First-principles data

Compound & Space group & Case & Theory & Result \\
\hline
SnSi4C2Ge3 & Imm2, no. 44 & - & PET-MAD-S 1.6 (machine-learned potential) & incompressibility 106 GPa \\
Ti2PdSi2(100) surface & P4/mbm, no. 127 & 6.2 Å thick film & DFT-HSE06 & DOS within ~0.2 eV of EF 0.369 states/eV per atom \\